First-principles data

With DFT-r2SCAN, we obtain for triclinic CaGe2O5 (remark: no self-trapped carrier was found) an electron self-trapping energy of 0.00 eV and an E_ST (electron localised on a metal or metalloid) of 0.00 eV.